Computed values

β-Si<sub>3</sub>N<sub>4</sub>(10-10) surface with 4.5 NH<sub>2</sub> and 4.5 NH groups per nm², C atom (bonded to 3 H and N; one of 8 alike) of intact adsorbed Hf(NMe2)4, adsorbed at an areal density of 0.76/nm² by PBEsol ΔSCF on r²SCAN+rVV10 geometries (remark: its lab check passed, but had no case like this) -> C 1s core-level binding energy (CLBE, from the surface's pre-adsorption vacuum level, aligned to one measured peak) 288.98 eV
bare Mo(110), C atom (bonded to O and 2 C, and to Mo of the surface; C-O 1.40 Å, C-C 1.46 to 1.51 Å, C-surface Mo 2.22 Å; one of 2 alike) of intact adsorbed Ru(acac)3, coverage 0.65 per nm² by RPBE ΔSCF on r²SCAN+rVV10 geometries (remark: its lab check passed, but had no case like this; partly dissociated, with a bond stretched by over 18%; at best metastable, as a reacted form is lower) -> C 1s binding energy (referenced to the Fermi level, calibrated to one measured line) 285.23 eV
F-terminated α-cristobalite SiO<sub>2</sub>(101) (4.9 F/nm²), C atom (in C9H17N2Zr; bonded to H, 2 C and Zr; one of 5 alike) of reacted ZrCp(NMe2)3 (split into C9H17FN2Zr (with F from the slab, with no bond to the surface) and C2H6N (on Si)), adsorbed at an areal density of 0.61/nm² by r²SCAN ΔSCF on r²SCAN+rVV10 geometries (remark: its lab check passed, but had no case like this; other products may be lower) -> C 1s core-level binding energy (CLBE, from the surface's pre-adsorption vacuum level, aligned to one measured peak) 290.26 eV
pristine (001) facet of m-HfO<sub>2</sub>, C atom (in C5HF6O2; bonded to 3 F and C; C-F 1.34 to 1.35 Å, C-C 1.51 Å) of reacted hexafluoroacetylacetone (enol) (split into C5HF6O2 (on Hf and O) and H (on O)), adsorbed at an areal density of 0.95/nm² by PBEsol ΔSCF on r²SCAN+rVV10 geometries (remark: its lab check passed, but had no case like this; the surface is metastable, as it has a lower form; other products may be lower) -> C 1s core-level binding energy (CLBE, from the surface's pre-adsorption vacuum level, aligned to one measured peak) 296.86 eV
adsorbate-free Co(0001), C atom (bonded to 2 H, N and C; one of 3 alike) of intact adsorbed NEt3, adsorbed at an areal density of 1.19/nm² by RPBE ΔSCF on r²SCAN+rVV10 geometries (remark: its lab check passed, but had no case like this; the hole is probably overscreened in this small cell) -> C 1s binding energy (referenced to the Fermi level, calibrated to one measured line) 285.90 eV
hydroxylated monoclinic ZrO<sub>2</sub>(001) surface (7.5 bridging OH/nm²), C atom (in C12H29N3Ta; bonded to 3 H and C; one of 7 alike) of the adsorbed product of the step O-H* + Ta(NtBu)(NEt2)3 → O-Ta(NtBu)(NEt2)2* + HNEt2, adsorbed at an areal density of 0.93/nm² by HSE06 ΔSCF on r²SCAN+rVV10 geometries (remark: its lab check passed, but had no case like this; the product may have lower forms) -> C 1s core-level binding energy (CLBE, from the surface's pre-adsorption vacuum level, aligned to one measured peak) 289.43 eV
GaN(10-10), with one F on each top Ga and one H on each top N, C atom (in C8H25HfN4; bonded to 3 H and N; one of 8 alike) of reacted Hf(NMe2)4 (turned into C8H25HfN4 (with H from the slab, on F)), coverage 1.01 per nm² by HSE06 ΔSCF on r²SCAN+rVV10 geometries (remark: its lab check passed, but had no case like this; other products may be lower) -> C 1s core-level binding energy (CLBE, from the surface's pre-adsorption vacuum level, aligned to one measured peak) 291.40 eV
TiN(111) with a complete NH monolayer at the would-be N positions, C atom (bonded to 3 F and C; C-F 1.35 to 1.36 Å, C-C 1.49 Å) of intact adsorbed hexafluoroacetylacetone (enol), adsorbed at an areal density of 1.08/nm² by PBEsol ΔSCF on r²SCAN+rVV10 geometries (remark: its lab check passed, but had no case like this; an idealized termination; a bond of the surface opens) -> C 1s binding energy (referenced to the Fermi level, calibrated to one measured line) 291.76 eV